{"formula": "a free-standing (111) film of 5 cation layers cut from polar orthorhombic (Pca21) HfO2", "case": "polar axis c, at -3% biaxial strain, with 1 × (OH⁻ added on the positive face and H⁺ added on the negative face) per 42 Å² cell", "xc": "r2SCAN+rVV10", "remark": "the same calculation in HSE06 missed its lab check; sensitive to the arrangement of H; the k-mesh can miss a band edge", "bulk-referenced ionization potential of the positively polarized surface [eV]": 6.77, "depth of the bulk valence band maximum below the vacuum level of the negative polar face [eV]": 6.73}
{"formula": "a free-standing (001) film of 6 cation layers cut from monoclinic (P21/c) ZrO2", "case": "with 2 NH3 taken up on each face per 27 Å² cell", "xc": "HSE06 on r2SCAN+rVV10 geometries", "remark": "this method missed its lab check; sensitive to the arrangement of H; the k-mesh can miss a band edge", "ionization energy from the bulk VBM averaged over both surfaces [eV]": 5.33}
{"formula": "substrate-free Hf0.5Zr0.5O2 film with a thickness of 8 cation layers, cut parallel to the (110) plane of the polar Pca21 crystal", "case": "polarization along the c axis, alternating Hf/Zr layers, coverage of 3 H2O per 37 Å² on each surface", "xc": "one-shot HSE06 on r2SCAN+rVV10 orbitals and geometries", "remark": "this method missed its lab check; sensitive to the arrangement of H; the k-mesh can miss a band edge", "ionization energy from the bulk VBM averaged over both surfaces [eV]": 6.60}